{"compound": "clean Ru(0001)", "system": "reaction Hf(NMe2)4 → C8H23HfN4* + H* (by C-H scission; Hf(NMe2)4 = tetrakis(dimethylamido)hafnium) at a full inhibitor layer of 1,2-ethanedithiol (bound by ethanedithiol → C2H5S2* + ½ H2; 3.2 per nm²), less one molecule per cell,, lateral cell area 1.57 nm², under 10 Pa of gas", "method": "transition-state theory on r2SCAN+rVV10", "remark": "not checked against measurements; with estimated vibrations", "log10 of the prefactor of the reaction from the adsorbed state in s⁻¹ at 250 °C": 8.6, "lg(k/s⁻¹) for the reaction starting from the adsorbed state, 250 °C": 2.4}
{"compound": "clean Cu(111)", "system": "reaction [C5H4N]* + Ru(chd)(CO)3 → [C5H4N]Ru(chd)(CO)2* + CO (Ru(chd)(CO)3 = tricarbonyl(1,3-cyclohexadiene)ruthenium) at a full inhibitor layer of pyridine (bound by pyridine → C5H4N* + ½ H2; 4.7 per nm²), less one molecule per cell,, lateral cell area 1.48 nm², under 10 Pa of gas", "method": "transition-state theory on r2SCAN+rVV10", "remark": "not checked against measurements; from a constrained structure, not a true saddle; with estimated vibrations", "log10 of the prefactor of the reaction from the adsorbed state in s⁻¹ at 250 °C": 14.1, "lg(k/s⁻¹) for the reaction starting from the adsorbed state, 250 °C": -17.8}
{"compound": "clean NiSi(010) (Pnma setting, b the shortest axis)", "system": "reaction [C4H9S]* + Ru(EtCp)2 → EtCp* + [C4H9S]Ru(EtCp) (Ru(EtCp)2 = bis(ethylcyclopentadienyl)ruthenium) at a full inhibitor layer of butanethiol (bound by BuSH → C4H9S* + H*; 4.4 per nm²), lateral cell area 1.13 nm², under 10 Pa of gas", "method": "transition-state theory on r2SCAN+rVV10", "remark": "not checked against measurements; from a constrained structure, not a true saddle; the slab has a lower form; with estimated vibrations", "log10 of the prefactor of the reaction from the adsorbed state in s⁻¹ at 250 °C": 13.0, "lg(k/s⁻¹) for the reaction starting from the adsorbed state, 250 °C": -39.8}
{"compound": "clean Mo(110)", "system": "reaction [C12H28NSi]* + MoO2Cl2 → Cl* + [C12H28NSi]MoO2Cl* at a full inhibitor layer of (dimethylamino)dimethyl(octyl)silane (bound by SiMe2(nOct)(NMe2) → SiC12H28N* + ½ H2; 2.6 per nm²), less one molecule per cell,, lateral cell area 1.54 nm², under 10 Pa of gas", "method": "transition-state theory on r2SCAN+rVV10", "remark": "not checked against measurements; from a constrained structure, not a true saddle; may include the layer's own decomposition; the adsorbed precursor is ionized, so this holds only at about one per cell; the top may be a constrained point on the way into the layer; with estimated vibrations", "log10 of the prefactor of the reaction from the adsorbed state in s⁻¹ at 400 °C": 12.2}
{"compound": "amorphous HfO2 surface bearing 6.7 OH groups per nm²", "system": "reaction GaCl3 → GaCl2* + Cl*, lateral cell area 1.19 nm², under 10 Pa of gas", "method": "transition-state theory on r2SCAN+rVV10", "remark": "this method missed its lab check on sticking probabilities; includes a surface proton's move; one patch of a glass that a learned potential made", "log10 of the prefactor of the reaction from the adsorbed state in s⁻¹ at 250 °C": 12.3}
{"compound": "bare TiN(100)", "system": "reaction [C8H17S]* + Mo(CO)6 → [C8H17S]Mo(CO)5* + CO at a full inhibitor layer of 1-octanethiol (bound by OctSH → C8H17S* + ½ H2; 5.6 per nm²), 1.78 nm² cell, gas at 10 Pa", "method": "transition-state theory on r2SCAN+rVV10", "remark": "not checked against measurements; from a constrained structure, not a true saddle; with estimated vibrations", "log10 of the prefactor of the reaction from the adsorbed state in s⁻¹ at 250 °C": 10.6, "lg(k/s⁻¹) for the reaction starting from the adsorbed state, 250 °C": -80.6}
{"compound": "amorphous SiO2 surface bearing 4.1 OH groups per nm²", "system": "reaction O-[C6H15Si]* + Ru(EtCp)2 → O-Ru(EtCp)* + [C6H15Si]EtCp (Ru(EtCp)2 = bis(ethylcyclopentadienyl)ruthenium) at a full inhibitor layer of (tert-butyl)(dimethylamino)dimethylsilane (bound by SiMe2(tBu)(NMe2) + H* → SiC6H15* + C2H7N; 2.1 per nm²), lateral cell area 1.45 nm², under 10 Pa of gas", "method": "transition-state theory on r2SCAN+rVV10", "remark": "not checked against measurements; from a constrained structure, not a true saddle; one patch of a glass that a learned potential made; the slab has a lower form; with estimated vibrations", "log10 of the prefactor of the reaction from the adsorbed state in s⁻¹ at 250 °C": 11.1, "lg(k/s⁻¹) for the reaction starting from the adsorbed state, 250 °C": -48.3}
{"compound": "clean W(110)", "system": "reaction Ta(NtBu)(NMe2)3 → Ta(NtBu)(NMe2)2* + NMe2* (Ta(NtBu)(NMe2)3 = (tert-butylimido)tris(dimethylamido)tantalum) at a full inhibitor layer of aniline (bound by aniline → C6H6N* + ½ H2; 2.7 per nm²), lateral cell area 1.48 nm², under 10 Pa of gas", "method": "transition-state theory on r2SCAN+rVV10", "remark": "not checked against measurements; the inhibitors move aside, over an unknown barrier; with estimated vibrations", "log10 of the prefactor of the reaction from the adsorbed state in s⁻¹ at 250 °C": 9.1, "lg(k/s⁻¹) for the reaction starting from the adsorbed state, 250 °C": -3.8}